Computed values

According to r2SCAN, N at a vacancy trap on the Ta sublattice of TaSi2 (tantalum silicide) in P6222 (N next to 4 Si) (remark: not checked against measurements) has a binding energy of interstitial N to the vacancy (positive if they attract, without zero-point energy) of 0.98 eV and a binding energy of interstitial N to the vacancy (positive if they attract, with zero-point energy) of 1.00 eV.
According to r2SCAN+rVV10 on rescaled r2SCAN geometries, N trapped at a vacancy of Al in Ti2AlC in P63/mmc (N next to 2 Al and 2 Ti) (remark: not checked against measurements) has a binding energy of interstitial N to the vacancy (positive if they attract, without zero-point energy) of 0.14 eV and a binding energy of interstitial N to the vacancy (positive if they attract, with zero-point energy from r2SCAN) of 0.16 eV.